First-principles data

Task: estimate the LDA result for a neutral vacancy on the ruthenium sublattice (V<sub>Ru</sub>) in MoRu<sub>4</sub>Al<sub>3</sub> (#123) (simulation box of 32 atoms).
Answer: electronic density of states near the Fermi level (within about 0.4 eV) 0.473 states/eV per atom

Task: estimate the PBEsol+DMFT result for Ca<sub>2</sub>RhAl (#160).
Answer: largest persistent d-electron local moment in the paramagnet 0.000 Bohr magnetons, largest instantaneous d-shell moment m<sub>inst</sub> 0.992 Bohr magnetons and quasiparticle mass enhancement 1.016

Q: What does r²SCAN give for Zr2FeSi2 (C2/m)?
A: The formation energy is -0.78 eV per atom.

Task: estimate the SevenNet-l3i5 (machine-learned potential) result for a manganese-for-magnesium substitution (Mn<sub>Mg</sub>) in CaMg<sub>2</sub>Y<sub>3</sub> (#123) (sublattice concentration 1/8).
Answer: substitution energy E<sub>sub</sub> 0.73 eV

Task: estimate the r²SCAN result for Mo4Fe3 (Cmmm) (remark: doubtful).
Answer: electronic density of states near the Fermi level (within about 0.4 eV) 0.921 states/eV per atom, electron spin polarization in an energy window around E<sub>F</sub> -2.23 % and largest single-site spin moment (m<sub>max</sub>) 2.642 Bohr magnetons

Task: estimate the r²SCAN result for neutral nitrogen on the carbon site (N<sub>C</sub>) in KNiAu<sub>3</sub>C<sub>6</sub>N<sub>6</sub> (#149) (simulation box of 34 atoms).
Answer: average displacement of first-nearest-neighbor atoms away from the defect site -0.075 Å and largest atomic shift in the host crystal 0.264 Å

Task: estimate the r2SCAN-L result for SrLaAgIn (F-43m).
Answer: calculated band gap E<sub>g</sub> 0.00 eV

Q: What does rVV10 give for a (11-20)-oriented film of ordered Mg<sub>0.5</sub>Hg<sub>0.5</sub>I (≈8-Å-thick layer with the outermost I substituted by Br, indices in the ordered crystal's lattice basis)?
A: The ionisation energy is 5.36 eV.